Computed values

LDA predicts that monoclinic BaSrTe2O6 (Pm) has an electron band mass of 1.46 m0.
PBE predicts that orthorhombic K5LiS6 (Amm2) (remark: doubtful: the result may have an error that comes from the set-up or the analysis) has an electron band mass of 0.56 m0.
PBE gives cubic trilithium antimonide (Li3Sb) (Fm-3m) (+2.4% biaxial strain in the (111) plane, other dimensions held) an electron band mass of 0.35 m0.
LDA predicts that 33R-carborundum (R3m) (-2% uniaxial strain along [1-100]) has an electron band mass of 0.48 m0. Experiment gives unstrained SiC (alpha, wurtzite, P63mc) an electron mass of 0.6 m_e (300 K).